Calculated properties

HSE06 run on Pb2GeTeSe2 in P3m1, No. 156 finished: calculated lowest direct bandgap = 0.89 eV, bandgap calculated with spin–orbit coupling (SOC) = 0.49 eV
HSE06 run on olivine-type Ca2SiSe4 finished: calculated lowest direct bandgap = 3.46 eV
HSE06 run on hexagonal GeSb4Te7 in P-3m1, No. 164 finished: calculated lowest direct bandgap = 0.38 eV, bandgap calculated with spin–orbit coupling (SOC) = 0.06 eV [experiment: GeSb4Te7 (amorphous): optical gap 0.5 eV (film, optical transmission)]
HSE06 run on SnCu4P10 in R3m, No. 160 finished: calculated lowest direct bandgap = 1.50 eV, bandgap calculated with spin–orbit coupling (SOC) = 1.04 eV
HSE06 run on RuSe2 in Pnnm, No. 58 finished: calculated lowest direct bandgap = 1.98 eV, bandgap calculated with spin–orbit coupling (SOC) = 1.36 eV [experiment: RuSe2 (Pa-3): optical gap 1.0 eV (300 K, direct)]
HSE06 run on TeSe in P3121, No. 152 finished: calculated lowest direct bandgap = 1.09 eV [experiment: Se0.5Te0.5 (alloy, P3121): optical gap 0.75 eV (approximate, nominal composition, optical absorption)]
HSE06 run on AlF3 in Pm-3m, No. 221 finished: calculated lowest direct bandgap = 10.95 eV [experiment: AlF3 (R-3c): band gap 11.0 eV (approximate value)]
HSE06 run on Rb2SrBr4 in Pbam finished: calculated lowest direct bandgap = 5.46 eV, bandgap calculated with spin–orbit coupling (SOC) = 5.33 eV
r2SCAN+U+rVV10 run on VO in Pmmn, No. 59 finished: calculated lowest direct bandgap = 2.68 eV
HSE06 run on Ir2CaP2 in P3221, No. 154 finished: calculated lowest direct bandgap = 0.75 eV, bandgap calculated with spin–orbit coupling (SOC) = 0.59 eV
HSE06 run on Ti2Sc2O7 in C2/m, No. 12 finished: calculated lowest direct bandgap = 5.67 eV, density = 3.45 g/cm3, energy above the lowest-energy combination of other phases = 0 meV/atom
HSE06 run on CdBeGe2As4 in I-4, No. 82 finished: calculated lowest direct bandgap = 1.11 eV, bandgap calculated with spin–orbit coupling (SOC) = 0.90 eV
r2SCAN run on wurtzite ZnO in P63mc finished: calculated lowest direct bandgap = 1.24 eV [experiment: band gap 3.44 eV]
HSE06 run on Cs2TeO4 in Pnma finished: calculated lowest direct bandgap = 4.94 eV, bandgap calculated with spin–orbit coupling (SOC) = 4.94 eV
r2SCAN run on Cu2SrGeS4 in I-42m, No. 121 finished: calculated lowest direct bandgap = 1.13 eV
r2SCAN+rVV10 run on CdCa2Se3 in Cc, No. 9 finished: calculated lowest direct bandgap = 2.78 eV